Calculated properties

According to a collision-limit estimate on r²SCAN-D4//PBE0-D3(BJ), the gas-phase reaction MoMeCl5 → MoCl5 + Me (remark: not checked against measurements; at the collision or kT/h limit) has a log10 of the upper limit to the high-pressure-limit rate constant (s⁻¹) at 200 °C of 13.0 and a log10 of the upper limit to the high-pressure-limit rate constant (s⁻¹) at 300 °C of 13.1. According to HSE06 on r²SCAN+rVV10 geometries, Sr-doped antipolar orthorhombic Pbca ZrO2 with 3.12% Sr on the cation sites and 1.56% charge-compensating O vacancies on the O sites (clamped to the polar phase's (111) plane at -3% biaxial strain, in its own lowest orientation, one quasi-random Zr31SrO63 cell) (remark: not checked against measurements) has an energy relative to the polar orthorhombic Pca2_1 film of -21.9 meV per formula unit. According to CCSD(T)//PBE0-D3(BJ), the gas-phase reaction TeH(OSiMe3) → Te + SiMe3(OH) (remark: not checked against measurements; spin-orbit coupling is treated only roughly) has an enthalpy of reaction at 298 K of 41.3 kJ/mol. At the optB88-vdW//rev-vdW-DF2 level, PO* → O* + P* on Al/Rh-terminated RhAl(110) (remark: not checked against measurements) shows a reaction energy with each species adsorbed separately of -0.07 eV.